Computed values

bixbyite In2O3, vacancy-nitrogen pair (V_In–N_O), charge +1, spin 1/2, on the In site with 6 O at a mean 2.19 Å, about C1 symmetry, nucleus: In with 6 O at 2.11 to 2.39 Å, 3.55 Å from the atom with the most spin / r²SCAN on HSE06 geometries (remark: this charge is never the stable one; the isotropic part lacks core polarization) / ¹¹⁵In isotropic hyperfine constant: 18.2 MHz / anisotropic ¹¹⁵In hyperfine interaction constant b (A∥ = a + 2b): 1.58 MHz